Q: What does r2SCAN+rVV10 give for C13H12O3 (space group P21)?
A: The ΔH_f is -0.2 eV per atom.

Task: estimate the r2SCAN meta-GGA result for Fe3Si4 (space group C2/m).
Answer: ΔH_f -0.1 eV per atom

Q: What does r2SCAN meta-GGA give for Ba3Pd3Ge (space group Cmcm)?
A: The ΔH_f is -0.6 eV per atom.

Q: What does r2SCAN+U give for VP2O7 (space group P21/c)?
A: The ΔH_f is -2.5 eV per atom.

Task: estimate the r2SCAN meta-GGA result for NdK2P5O15 (space group Cc).
Answer: ΔH_f -2.6 eV per atom

Q: What does r2SCAN+rVV10 give for RhF6 (space group Pnma)?
A: The ΔH_f is -1.4 eV per atom.

Task: estimate the r2SCAN+rVV10 result for LaBr2F (space group R3m).
Answer: ΔH_f -3.1 eV per atom

Task: estimate the r2SCAN meta-GGA result for Sn2Cr3Se6 (space group C2/m).
Answer: ΔH_f -0.6 eV per atom

Task: estimate the r2SCAN+U result for CaCuPdF6 (space group P42nm).
Answer: ΔH_f -2.5 eV per atom

Task: estimate the r2SCAN meta-GGA result for Zn3Mg5Ba2 (space group Ibam).
Answer: ΔH_f -0.1 eV per atom

Task: estimate the r2SCAN+rVV10 result for Sr2BiGaTe5 (space group Cmc21).
Answer: ΔH_f -1.1 eV per atom

Task: estimate the r2SCAN meta-GGA result for RhAg3Cl6 (space group P21/c).
Answer: ΔH_f -0.7 eV per atom

Q: What does r2SCAN meta-GGA give for NiVAs (space group P-62m)?
A: The ΔH_f is -0.5 eV per atom.

Task: estimate the r2SCAN+rVV10 result for HgTl2I2Br2 (space group Ama2).
Answer: ΔH_f -0.7 eV per atom

Task: estimate the r2SCAN meta-GGA result for AlGaLa2 (space group P21/m).
Answer: ΔH_f -0.6 eV per atom

Task: estimate the r2SCAN meta-GGA result for Mg7Pr4Ge6 (space group C2/m).
Answer: ΔH_f -0.6 eV per atom